First-principles data

Task: estimate the harmonic transition-state theory on optB88-vdW//rev-vdW-DF2 result for cleavage of hydrogen from surface-bound CH3CHCHC, with CH3CCHC and H both staying adsorbed, on Ni2Al3(10-11) terminated by aluminum (remark: the same calculation in rev-vdW-DF2 missed its lab check on barriers).
Answer: log10 k_fwd (s⁻¹) at 200 °C 3.6, log10 k_fwd (s⁻¹) at 300 °C 5.2, log10 k_fwd (s⁻¹) at 400 °C 6.3 and 300 °C reverse rate constant per site at unit coverages, log10(k/s⁻¹) 3.4

Q: What does optB86b-vdW on r2SCAN geometries give for Sn substituting for Al (Sn_Al) in Mo3Al (Pm-3n) (remark: not checked against measurements)?
A: The heat of solution of tin (references: bulk Sn and bulk Al) is 1.17 eV.

Task: estimate the RPBE//rev-vdW-DF2 result for SiH4 adsorbed on Si-terminated C54-TiSi2(111) precovered with 10.3 CH3 per nm² (1.36 nm² cell) (remark: the same calculation in rev-vdW-DF2 missed its lab check on clean surfaces; the surface itself rearranges; the layer has a lower arrangement that the search missed; may include a further rebuilding of the surface).
Answer: ΔE_ads (negative for stable adsorption) 0.10 eV

Q: What does binary-encounter-Bethe (BEB) theory on G0W0 levels//ωB97X-D3(BJ) give for gaseous SiH3(NEtMe) (name: (ethylmethylamino)silane) (remark: not checked against measurements)?
A: The peak position of the electron-impact ionization cross section is 70 eV.

Q: What does HSE06 give for the Y-Mg pair (Y_Zr–Mg_Hf) in HfZrO4 (HZO) (Pc) (an ordered alloy, in its lowest form at each charge) (remark: the pair may not be bound; not checked against measurements)?
A: The relaxation volume at charge -3, Fermi level at the top of the valence band is 9.8 Å³, the Ω_rel for q = -3 with E_F at the conduction-band minimum is 4.6 Å³, the dE_f/dε_∥ ((001) biaxial strain, tension positive, charge state -3, E_F = E_VBM) is -151 meV/% and the dE_f/dε (uniaxial stress ∥ [100], tensile ε > 0, q = -3, E_F = E_VBM) is 20 meV/%.

Q: What does PBEsol give for In (I4/mmm) (body-centred tetragonal structure, in shear on (011) along [11-1], other stresses relaxed) (remark: in r2SCAN the structure is unstable, or nearly so, even before it's strained; so low a stress is rough, and there may be a later peak; the structure may change to another form before the highest stress)?
A: The Cauchy shear stress at 7% shear strain is -0.02 GPa, the Cauchy shear stress at 10.5% shear strain is -0.05 GPa, the Cauchy shear stress at 14% shear strain is 0.09 GPa, the Cauchy shear stress at 17.5% shear strain is 0.30 GPa, the Cauchy shear stress at 21% shear strain is 0.48 GPa and the Cauchy shear stress at 24.5% shear strain is 0.59 GPa.

Q: What does HSE06 ΔSCF on r2SCAN+rVV10 geometries give for a surface Hf atom (bonded to 5 O, and to 2 F of the adsorbate; 0.8 Å below the adsorbate-free surface's top heavy atom) beside intact adsorbed WF6 on bare (001) surface of monoclinic HfO2 (coverage 0.95 per nm²) (remark: its lab check passed, but had no case like this; the surface is metastable, as it has a lower form; its calibration, in a metal, may not carry over; at best metastable, as a reacted form is lower; a bond of the surface opens; less sure for a transition metal in a compound)?
A: The Hf 4f7/2 binding energy (referenced to the vacuum level of the adsorbate-free surface, calibrated to one measured line) is 22.40 eV.

Q: What does r2SCAN+rVV10 give for the reaction NH2* → NH* + H* (ligand's decomposition on a metal; following NH3 → NH2* + H) on bare Rh(111) surface (0.99 nm² cell) (remark: r2SCAN+rVV10's magnetism here may be an artefact)?
A: The ΔZPE‡ is -0.18 eV and the change in the calculated reaction energy on including ZPE is -0.17 eV.